DFT results

1. Mg2CuSn (P4/mmm, No. 123), on the lattice of Mg2AuSn: r²SCAN+SOC (remark: doubtful) average band velocity magnitude at EF 10.34 10⁵ m/s
2. ordered Zr0.5Ti1.5N (Imma, No. 74), at 4 GPa: DFT (r2SCAN) lowest optical phonon frequency at Γ (imaginary shown as negative) 66.13 cm⁻¹
3. In4NP3 (R3m, No. 160), +1% biaxial strain in the (0001) plane: HSEsol calculated band gap 0.00 eV
4. In3AlAs2Bi2 (P3m1), on the lattice of In3AlAs2Sb2: optB88-vdW N(E) within ~0.2 eV of EF 0.133 states/eV per atom
5. ordered SrS0.5Te0.5 (P4/mmm, No. 123): PET-OMAD-S+D3(BJ) (machine-learned potential) volume 30.3 Å³/atom
6. Li6YLuP4 (C2/m): HISS calculated minimum direct energy gap 1.093 eV, hole eff. mass (directional harmonic avg.) 0.319 mₑ
7. Sr2TiSnO6 (I4/m, No. 87): DFT (PBEsol) volume 12.5 Å³/atom
8. YZnAsO (R-3m): DFT (r2SCAN) volume 17.4 Å³/atom
9. ZrMo2VSi4 (Pmm2, No. 25): DFT (PBEsol) ΔHf -0.34 eV/atom
10. SrCaAuSb (F-43m, No. 216): DFT (PBEsol) hole eff. mass (directional harmonic avg.) 0.095 mₑ, GH 24.61 GPa, E_VRH 62.78 GPa, second-order elastic constant C11 92.88 GPa, second-order elastic constant C12 23.54 GPa
11. PdTeSe (P21/c, No. 14): hybrid DFT (HSE06) calculated band gap 0.00 eV
12. NaInHfF6 (P312, No. 149): DFT (r2SCAN) volume 18.4 Å³/atom